First-principles data

| crystal | system | functional | remark | total-energy change from separated reactants to separated products [eV] |
|---|---|---|---|---|
| SiO2 on Si(001) (model 2) | Si dangling bond (backed by three Si, a model of the Pb1 centre) near the interface, 1.1 Å into the Si from interface 2, total charge 0, reaction: Si• + H2 → Si-H + H | r²SCAN | one path at one site in one model; the same calculation in HSE06 missed its lab check | 1.35 |